[DFT (PBEsol)] Mg2Cd2ZnSe5 (R3m): E_f = -0.8 eV per atom
[DFT (r2SCAN)] tetragonal Bi₂ScHf₃ (P4̄m2): E_f = -0.1 eV per atom